Computed values

gas-phase dissociative electron attachment e⁻ + Sc(NMe2)2(OH) → Sc(NMe2)2 + OH⁻ | CCSD(T)//ωB97X-D3(BJ) (remark: not checked against measurements) | thermochemical reaction threshold ΔE(0 K) 3.87 eV
gas-phase dissociative ionization e⁻ + SeH(NHtBu) → Se(NHtBu) + H⁺ + 2 e⁻ | r²SCAN-D4//ωB97X-D3(BJ) (remark: not checked against measurements) | thermochemical reaction threshold ΔE(0 K) 16.24 eV
electron-attachment-induced CF3 loss from gas-phase Co(CF3)(CO)3 giving Co(CO)3⁻ | ωB97M-V//ωB97X-D3(BJ) (remark: not checked against measurements; far from the other functionals; the double hybrid and the other functionals disagree; a ground state's spin is unsure) | thermochemical reaction threshold ΔE(0 K) 0.80 eV
gas-phase electron-impact cleavage of Pt(NH2)(acac) into Pt(NH2)⁺ plus neutral acetylacetonate with 2 e⁻ in the final state, acac: acetylacetonato | PBE0-D3(BJ)//ωB97X-D3(BJ) (remark: not checked against measurements) | thermochemical reaction threshold ΔE(0 K) 11.91 eV
gas-phase ion-pair formation e⁻ + Hf(NHtBu)(OMe)3 → Hf(OMe)3⁻ + NHtBu⁺ (rearranged) + e⁻ | ωB97M-V//ωB97X-D3(BJ) (remark: not checked against measurements) | thermochemical reaction threshold ΔE(0 K) 8.93 eV
gas-phase DEA reaction SbH2(NiPr2) + e⁻ → SbH(NiPr2)⁻ + H | PBE0-D3(BJ)//ωB97X-D3(BJ) (remark: not checked against measurements) | thermochemical reaction threshold ΔE(0 K) 1.44 eV
gas-phase dissociative ionization e⁻ + Y(tBu)Cl2 → YCl2 + tBu⁺ + 2 e⁻ | CCSD(T)//ωB97X-D3(BJ) (remark: not checked against measurements) | thermochemical reaction threshold ΔE(0 K) 9.40 eV
gas-phase dissociative ionization e⁻ + BH(iPr)2 → B(iPr)2 + H⁺ + 2 e⁻ | ωB97M-V//ωB97X-D3(BJ) (remark: not checked against measurements) | thermochemical reaction threshold ΔE(0 K) 17.93 eV
the gas-phase dissociative ionization e⁻ + BMe2(SiMe3) → BMe2 + SiMe3⁺ + 2 e⁻ | B2GP-PLYP-D3(BJ)//ωB97X-D3(BJ) (remark: not checked against measurements) | thermochemical reaction threshold ΔE(0 K) 9.73 eV
gas-phase dissociative ionization e⁻ + AsMe2(NEt2) → AsMe2⁺ + NEt2 + 2 e⁻ | ωB97M-V//ωB97X-D3(BJ) (remark: not checked against measurements) | thermochemical reaction threshold ΔE(0 K) 10.12 eV
gas-phase ion-pair formation e⁻ + VCpF → VF⁺ + Cp⁻ + e⁻ | B2GP-PLYP-D3(BJ)//ωB97X-D3(BJ) (remark: not checked against measurements) | thermochemical reaction threshold ΔE(0 K) 10.12 eV
gas-phase dissociative ionization e⁻ + ZrCl3(NMe2) → ZrCl3 + NMe2⁺ (rearranged) + 2 e⁻ | PBE0-D3(BJ)//ωB97X-D3(BJ) (remark: not checked against measurements) | thermochemical reaction threshold ΔE(0 K) 9.65 eV